Calculated properties

compound	case	method	remark	E(capacitor) − E(same capacitor, polar film) [meV per formula unit]	combined interface and field term in the energy relative to the polar-film capacitor [J/m²]
TaN(111)/t-HfO2(100)/TaN(111) capacitor (P42/nmc film, Ta-terminated electrodes) under short-circuit boundary conditions	film of 8 cation layers held to the polar phase's cell, pseudocubic indexing, 4-fold axis in-plane and aligned with the polar phase's long axis, rock-salt (B1) TaN in-plane strained to the film, abrupt, single domain	PBEsol on r²SCAN+rVV10 geometries	not checked against measurements; an electrode reconstructed; an electrode reconstructed in the reference capacitor	112	0.28